Simulation summary

SrNiMnGe2 (I-4m2)
functional: PBEsol
density of states within about 0.2 eV of the Fermi energy: 0.657 states/eV per atom
spin polarization P close to the Fermi level: 9.74 %
largest on-site spin moment: 2.809 μ_B
MAE (positive for easy axis): 0.034 meV atom⁻¹
magnetocrystalline anisotropy energy density (positive for an easy axis): 0.303 MJ/m³
local orbital moment on the most magnetic species: 0.005 μ_B

Sc3S2 (R-3m), -1.5% biaxial strain in the (10-10) plane
functional: LDA
density of states within about 0.2 eV of the Fermi energy: 0.973 states/eV per atom

TiIrCu4 (F-43m), +2.4% biaxial strain in the (001) plane
functional: OFR2
density of states within about 0.2 eV of the Fermi energy: 0.803 states/eV per atom

FeAu2Ga (Fm-3m)
functional: r2SCAN
remark: not the ground state
density of states within about 0.2 eV of the Fermi energy: 0.631 states/eV per atom
Fermi velocity averaged over the Fermi surface: 4.891 10⁵ m/s
spin polarization P close to the Fermi level: -58.34 %
largest on-site spin moment: 3.177 μ_B